Simulation summary

amorphous In-Ga-Zn-O (In:Ga:Zn = 2:1:1), In atom (neighbours O at 2.11, 2.12, 2.14, 2.16 and 2.36 Å; nearest metal Ga at 2.98 Å; 2.35 Å from the defect) at an O vacancy with one H 2.3 Å away (charge 0; as H on metal; the missing O was bonded to 4 In; the metals nearest to the vacant site are In at 1.9 Å, In at 2.3 Å, In at 2.6 Å, In at 2.8 Å and In at 3.5 Å)
functional: LAK on r2SCAN geometries
remark: not checked against measurements; a learned potential made the glass; the isotropic part lacks core polarization; this form is never the stable one in HSE06
¹¹⁵In isotropic hyperfine coupling constant: 147 MHz
¹¹⁵In hyperfine coupling tensor principal component (smallest in magnitude): 133 MHz
principal ¹¹⁵In hyperfine coupling constant of intermediate magnitude: 135 MHz
principal ¹¹⁵In hyperfine coupling constant of greatest magnitude: 172 MHz